ωB97M-V//ωB97X-D3(BJ) predicts that the gas-phase bond fission of NH2F yielding NHF + H (remark: not checked against measurements) has a D_0 of 3.81 eV.
ωB97M-V//ωB97X-D3(BJ) gives the gas-phase bond fission of InHBr yielding InBr + H (remark: not checked against measurements) a D_0 of 0.84 eV.
r²SCAN-D4//ωB97X-D3(BJ) gives the gas-phase bond fission of ZrOBr yielding ZrO + Br (remark: not checked against measurements; a ground state's spin is unsure) a D_0 of 4.33 eV.
PBE0-D3(BJ)//ωB97X-D3(BJ) gives the gas-phase dissociation AlMe2Et → AlMeEt + CH3 (remark: not checked against measurements) a D_0 of 3.36 eV.
r²SCAN-D4//ωB97X-D3(BJ) gives the gas-phase dissociation Ni(OH)(acac) → Ni(acac) + OH (acac: acetylacetonato) (remark: not checked against measurements) a D_0 of 3.70 eV.
CCSD(T)//ωB97X-D3(BJ) gives the gas-phase bond fission of RuO(OH)2 yielding Ru(OH)2 + O (remark: not checked against measurements; some of this molecule's thresholds have a large triples correction; a ground state's spin is unsure) a D_0 of 4.71 eV.
r²SCAN-D4//ωB97X-D3(BJ) gives the gas-phase dissociation BH(NEt2) → B(NEt2) + H (remark: not checked against measurements) a D_0 of 3.24 eV.
ωB97M-V//ωB97X-D3(BJ) gives the gas-phase dissociation GaHMe → GaMe + H (remark: not checked against measurements) a D_0 of 1.55 eV.
PBE0-D3(BJ)//ωB97X-D3(BJ) predicts that the gas-phase dissociation RhCp(thf) → Rh(thf) + Cp (thf: tetrahydrofuran) (remark: not checked against measurements; a ground state's spin is unsure) has a D_0 of 3.47 eV.
CCSD(T)//ωB97X-D3(BJ) predicts that the gas-phase bond fission of CH2CN yielding CH2C + N (parent molecule: cyanomethyl radical) (remark: not checked against measurements) has a D_0 of 6.29 eV.
CCSD(T)//ωB97X-D3(BJ) predicts that cleavage of the Ni(CO)–CO bond in gas-phase Ni(CO)2 (remark: not checked against measurements) has a D_0 of 1.84 eV.
ωB97M-V//ωB97X-D3(BJ) gives the gas-phase dissociation RuCp(SiH3)(CO)2 → RuCp(SiH3)(CO) + CO (remark: not checked against measurements) a D_0 of 1.80 eV.
ωB97M-V//ωB97X-D3(BJ) gives the gas-phase dissociation In(C5Me5)Me → In(C5Me5) + CH3 (remark: not checked against measurements) a D_0 of 0.33 eV.
PBE0-D3(BJ)//ωB97X-D3(BJ) predicts that the gas-phase bond fission of GeCl2(C2H4) yielding GeCl(C2H4) + Cl (remark: not checked against measurements) has a D_0 of 3.54 eV.
r²SCAN-D4//ωB97X-D3(BJ) predicts that the gas-phase dissociation SiH(NHtBu)2 → SiH(NHtBu) + NHtBu (remark: not checked against measurements) has a D_0 of 2.53 eV.
B2GP-PLYP-D3(BJ)//ωB97X-D3(BJ) predicts that the gas-phase dissociation Pd(allyl)(OH) → Pd(allyl) + OH (remark: not checked against measurements) has a D_0 of 3.51 eV.
ωB97M-V//ωB97X-D3(BJ) gives the gas-phase dissociation BMe2(iPr) → BMe2 + iPr (remark: not checked against measurements) a D_0 of 4.13 eV.
PBE0-D3(BJ)//ωB97X-D3(BJ) predicts that the gas-phase dissociation Al(O2CH)2 → Al(O2CH) + O2CH (remark: not checked against measurements) has a D_0 of 3.83 eV.
PBE0-D3(BJ)//ωB97X-D3(BJ) gives the gas-phase dissociation FeOF2 → FeF2 + O (remark: not checked against measurements; the double hybrid and the other functionals disagree) a D_0 of 2.10 eV.
B2GP-PLYP-D3(BJ)//ωB97X-D3(BJ) predicts that the gas-phase dissociation GeH3(NHMe) → GeH3 + NHMe (remark: not checked against measurements) has a D_0 of 3.29 eV.
PBE0-D3(BJ)//ωB97X-D3(BJ) predicts that the gas-phase dissociation SiMe → Si + CH3 (remark: not checked against measurements) has a D_0 of 2.97 eV.
ωB97M-V//ωB97X-D3(BJ) predicts that cleavage of the IrO–OH bond in gas-phase IrO(OH) (remark: not checked against measurements; unsure, as CCSD(T) disagrees; a ground state's spin is unsure) has a D_0 of 4.38 eV.
PBE0-D3(BJ)//ωB97X-D3(BJ) predicts that cleavage of the W(OH)–OH bond in gas-phase W(OH)2 (remark: not checked against measurements; a ground state's spin is unsure) has a D_0 of 5.30 eV.
PBE0-D3(BJ)//ωB97X-D3(BJ) predicts that the gas-phase dissociation Si(iBu)F2 → Si(iBu)F + F (remark: not checked against measurements) has a D_0 of 5.21 eV.
PBE0-D3(BJ)//ωB97X-D3(BJ) predicts that the gas-phase dissociation PbCl4 → PbCl3 + Cl (remark: not checked against measurements) has a D_0 of 2.48 eV.
ωB97M-V//ωB97X-D3(BJ) gives the gas-phase dissociation BF(OH) → B(OH) + F (remark: not checked against measurements) a D_0 of 4.95 eV.
PBE0-D3(BJ)//ωB97X-D3(BJ) predicts that the gas-phase dissociation MnO(OH)2 → Mn(OH)2 + O (remark: not checked against measurements; the double hybrid and the other functionals disagree) has a D_0 of 2.99 eV.
r²SCAN-D4//ωB97X-D3(BJ) gives the gas-phase dissociation SnMe3(NSi2H6) → SnMe2(NSi2H6) + CH3 (remark: not checked against measurements) a D_0 of 2.65 eV.
ωB97M-V//ωB97X-D3(BJ) gives the gas-phase dissociation SiMe3(CH2Ph) → SiMe2(CH2Ph) + CH3 (remark: not checked against measurements) a D_0 of 4.02 eV.
PBE0-D3(BJ)//ωB97X-D3(BJ) gives the gas-phase bond fission of O2CH yielding CO2 + H (parent molecule: the neutral radical of the formato ligand) (remark: not checked against measurements) a D_0 of -0.45 eV.
ωB97M-V//ωB97X-D3(BJ) gives the gas-phase dissociation SnCl2(NMe2) → SnCl(NMe2) + Cl (remark: not checked against measurements) a D_0 of 2.22 eV.
PBE0-D3(BJ)//ωB97X-D3(BJ) gives the gas-phase dissociation Rh(NO) → Rh + NO (remark: not checked against measurements; a ground state's spin is unsure; an atom's spin-orbit lowering may be too small) a D_0 of 2.43 eV.